DFT results

## amorphous InGaZnO₄, In atom (bonded to 6 O; 2.54 Å from the defect) at interstitial H (charge +1; as a hydroxyl; nearest metals In at 2.5 Å, In at 2.7 Å, Ga at 2.7 Å, Ga at 2.9 Å and In at 3.1 Å)
LAK on r2SCAN geometries results
remark: such values missed their lab check, which had only other elements; a learned potential made the glass
QCC C_Q for In-115: 108 MHz

## amorphous In-Ga-Zn oxide (In:Ga:Zn = 10:1:1), In atom (bonded to 5 O; 3.13 Å from the defect) at an O vacancy (charge 0; the missing O was bonded to 2 In and 1 Ga; nearest metals Ga at 1.8 Å, In at 2.1 Å, In at 2.6 Å, In at 3.1 Å and In at 3.2 Å)
LAK on r2SCAN geometries results
remark: such values missed their lab check, which had only other elements; a learned potential made the glass; it may ionize in a larger cell
QCC C_Q for In-115: -90 MHz